DFT (PBEsol) predicts that Al4PtCuIr2 (space group C222) has a longitudinal speed of sound in a polycrystal of 5.357 km/s, a transverse speed of sound in a polycrystal of 2.866 km/s and an elastic Debye temperature of 398.5 K.

DFT (PBEsol) predicts that Y6Ge3Se2S (space group C2/m) has a longitudinal speed of sound in a polycrystal of 4.888 km/s, a transverse speed of sound in a polycrystal of 2.794 km/s and an elastic Debye temperature of 322.6 K.

MACE-MPA-0 (machine-learned potential) gives TaNbMoRh (space group F-43m) a longitudinal speed of sound in a polycrystal of 5.571 km/s, a transverse speed of sound in a polycrystal of 2.517 km/s and an elastic Debye temperature of 332.2 K.

hybrid DFT (HSE06) predicts that L12 Cu3Ag has a longitudinal speed of sound in a polycrystal of 4.287 km/s, a transverse speed of sound in a polycrystal of 2.124 km/s and an elastic Debye temperature of 298.1 K.

MACE-MPA-0 (machine-learned potential) gives IrGe2 (space group Fm-3m) a longitudinal speed of sound in a polycrystal of 4.152 km/s, a transverse speed of sound in a polycrystal of 1.549 km/s and an elastic Debye temperature of 201.6 K.

DFT (PBEsol) gives In4Si3GeO14 (space group P1) (remark: doubtful: the cell isn't fully relaxed) a longitudinal speed of sound in a polycrystal of 6.469 km/s, a transverse speed of sound in a polycrystal of 3.347 km/s and an elastic Debye temperature of 485.2 K.

DFT (PBEsol) predicts that TiW2Ta3 (space group Cmm2) has a longitudinal speed of sound in a polycrystal of 4.325 km/s, a transverse speed of sound in a polycrystal of 1.975 km/s and an elastic Debye temperature of 259.1 K.

DFT (PBEsol) gives GaIn4P5 (space group Imm2) a longitudinal speed of sound in a polycrystal of 4.989 km/s, a transverse speed of sound in a polycrystal of 2.744 km/s and an elastic Debye temperature of 314.5 K.

hybrid DFT (HSE06) gives Co4NbTaB4 (space group Cmmm) a longitudinal speed of sound in a polycrystal of 7.819 km/s, a transverse speed of sound in a polycrystal of 4.639 km/s and an elastic Debye temperature of 724.7 K.

PET-OMat-S (machine-learned potential) predicts that Li2CuP (space group F-43m) has a longitudinal speed of sound in a polycrystal of 5.970 km/s, a transverse speed of sound in a polycrystal of 3.425 km/s and an elastic Debye temperature of 494.4 K.

DFT (PBEsol) gives Ni2RuFeY4 (space group I4/mmm) a longitudinal speed of sound in a polycrystal of 4.795 km/s, a transverse speed of sound in a polycrystal of 2.530 km/s and an elastic Debye temperature of 318.8 K.

PET-OMAD-S (machine-learned potential) predicts that Rh2MgSi (space group Fm-3m) has a longitudinal speed of sound in a polycrystal of 6.047 km/s, a transverse speed of sound in a polycrystal of 3.154 km/s and an elastic Debye temperature of 445.8 K.